Simulation summary

Li₂ZnSnTe₄ [I-42m, No. 121] | r2SCAN+rVV10 | bulk modulus B_0 31 GPa
double perovskite La₂MnTiO₆ | r2SCAN+U | bulk modulus B_0 159 GPa
MgV₃O₇ [Pnma, No. 62] | r2SCAN+U | bulk modulus B_0 80 GPa
CaOs₂Al₁₀ [Cmcm, No. 63] | r2SCAN meta-GGA | bulk modulus B_0 122 GPa
La4Te3S [Pm-3m] | r2SCAN+rVV10 | bulk modulus B_0 65 GPa
CaCu₂O₂ [I4₁/amd, No. 141] | r2SCAN meta-GGA | bulk modulus B_0 92 GPa
zinc gallate spinel | r2SCAN meta-GGA | bulk modulus B_0 197 GPa; vs measured: bulk modulus = 233 GPa (spinel)
TmTa₂Fe₉ [R-3m, No. 166] | r2SCAN meta-GGA | bulk modulus B_0 169 GPa
Zn2TaN3 [Cmc21] | r2SCAN+rVV10 | bulk modulus B_0 161 GPa
CsBaBr3 [R3c] | r2SCAN+rVV10 | bulk modulus B_0 15 GPa
K2Cu2ThS4 [C2/m] | r2SCAN meta-GGA | bulk modulus B_0 41 GPa
Ti₃ZnN [Pm-3m, No. 221] | r2SCAN meta-GGA | bulk modulus B_0 174 GPa